InGaZnO₄ (indium gallium zinc oxide) in P2/m, (V_O–V_Ga) defect complex, Ga and Zn ordered in rows, charge 0, spin 1/2, on the O site with 2 Ga and 2 Zn at a mean 1.99 Å, about C1 symmetry, nucleus: Ga with 5 O at 1.87 to 2.17 Å, 1.88 Å from the atom with the most spin; r²SCAN on HSE06 geometries (remark: the isotropic part lacks core polarization; in a test radical the isotropic part was over 25% off the all-electron value); isotropic ⁶⁹Ga hyperfine coupling a: -91.1 MHz; axial ⁶⁹Ga hyperfine coupling b (A∥ = a + 2b): -0.92 MHz